HoAuPb in F-43m | PBEsol, harmonic | PBEsol ⟨F⟩ of Au 116 N/m